We ran DFT-HSE06 on a complex of a C-on-O substitution and a Sr-on-Hf substitution (C_O–Sr_Hf) in monoclinic HfO₂ (charge -1, spin 1/2, on the O site with 3 Hf at a mean 2.08 Å, about C1 symmetry, nucleus: Sr with 6 O at 2.27 to 2.48 Å, part of the defect, 2.86 Å from the atom with the most spin) and found that its quadrupole coupling eQVzz/h of ⁸⁷Sr is 70.1 MHz, its field-gradient asymmetry η is 0.34, its net spin on the atom (in its Voronoi cell) is 0.003 electrons, its net s spin on the atom (in its PAW sphere) is -0.001 electrons and its net d spin on the atom (in its PAW sphere) is 0.001 electrons.